| formula | symmetry | theory | result |
|---|---|---|---|
| orthorhombic CdBeS2 | Pmc21, No. 26 | r²SCAN shifted to the HSE06 gap | RI at 589 nm (along a) 2.32; RI at 589 nm (along b) 2.42; n (E ∥ c, λ = 589 nm) 2.40 |
| monoclinic AcSbBr6 | C2/m, No. 12 | r²SCAN+rVV10 shifted to the HSE06 gap | RI at 589 nm (along b) 2.19; index of refraction at 52° to the a-axis for a wavelength of 589 nm 2.28; refractive index at 36° from [001] at a wavelength of 589 nm 2.35 |
| orthorhombic Er2UO6 | Immm, No. 71 | r²SCAN shifted to the HSE06 gap | RI at 589 nm (along a) 2.36; RI at 589 nm (along b) 2.35; n (E ∥ c, λ = 589 nm) 2.41 |
| CsTlSnO3 | C2/c | r²SCAN shifted to the HSE06 gap | refractive index along a* (λ = 589 nm) 1.95; RI at 589 nm (along b) 2.07; n (E ∥ c, λ = 589 nm) 2.14 |
| Ag2HgSeCl2 | Cmc21 | r²SCAN+rVV10 shifted to the HSE06 gap | RI at 589 nm (along a) 2.36; RI at 589 nm (along b) 2.49; n (E ∥ c, λ = 589 nm) 2.46 |
| orthorhombic AmP3O9 | C2221, No. 20 | r²SCAN shifted to the HSE06 gap | RI at 589 nm (along a) 1.62; RI at 589 nm (along b) 1.62; n (E ∥ c, λ = 589 nm) 1.59 |
| orthorhombic K2LiBi | Cmcm, No. 63 | r²SCAN shifted to the HSE06 gap + spin-orbit coupling | RI at 589 nm (along a) 3.07; RI at 589 nm (along b) 3.80; n (E ∥ c, λ = 589 nm) 3.15 |
| monoclinic Na4AlSbO6 | C2, No. 5 | r²SCAN shifted to the HSE06 gap | refractive index at 589 nm normal to the ab plane 1.70; RI at 589 nm (along b) 1.75; RI at 589 nm (along a) 1.75 |
| tetragonal SrMg2Bi2 | I4/mmm, No. 139 | r²SCAN shifted to the HSE06 gap + spin-orbit coupling | refractive index for 589 nm light polarised normal to the c axis 4.45; n (E ∥ c, λ = 589 nm) 4.54 |
| trigonal Ba3Bi2TeO9 | P-3c1, No. 165 | r²SCAN shifted to the HSE06 gap | refractive index for 589 nm light polarised normal to the c axis 2.32; n (E ∥ c, λ = 589 nm) 2.27 |
| monoclinic RbMgPuTe3 | P21/m, No. 11 | r²SCAN+rVV10 shifted to the HSE06 gap | refractive index at 36° from [001] at a wavelength of 589 nm 2.26; index of refraction at 53° to the a-axis for a wavelength of 589 nm 2.51; RI at 589 nm (along b) 2.62 |
| Na2PbPaCl8 | P2/m | r²SCAN+rVV10 shifted to the HSE06 gap | index of refraction at 37° to the a-axis for a wavelength of 589 nm 1.70; RI at 589 nm (along b) 1.76; refractive index at 39° from [001] at a wavelength of 589 nm 1.78 |